Computed values

Ag₂HgSiTe₄ [I4̄2m]; r2SCAN+rVV10; mean vibrational frequency 120 1/cm; Debye temperature from the mean lattice vibrational frequency 230 K; maximum phonon gap width Δω_max 163 1/cm; zero-point vibrational energy 22.3 meV/atom; gravimetric heat capacity at constant volume (298 K) 0.200 J/g·K
Li2(BF4)F [I41/amd]; r²SCAN; Li phonon band center 340 1/cm; B phonon band center 920 1/cm; F phonon band center 339 1/cm
Ba₄HfS₆ [R3̄c]; r2SCAN+rVV10; Ba phonon band center 90 1/cm; Hf phonon band center 114 1/cm; S phonon band center 211 1/cm
BaThBr₆ [Pmma]; r2SCAN+rVV10; Ba phonon band center 86 1/cm; Th phonon band center 88 1/cm; Br phonon band center 108 1/cm
Ni3Ti-type TiPd₃; r²SCAN; Ti phonon band center 178 1/cm; Pd phonon band center 149 1/cm
boron disulfide [P2₁/c]; r2SCAN+rVV10; B phonon band center 661 1/cm; S phonon band center 279 1/cm
AlRuO₄ [P2₁/c]; r²SCAN; Al phonon band center 376 1/cm; Ru phonon band center 270 1/cm; O phonon band center 496 1/cm
Ba₂NbN₃ [C2/c]; r²SCAN; Ba phonon band center 93 1/cm; Nb phonon band center 266 1/cm; N phonon band center 411 1/cm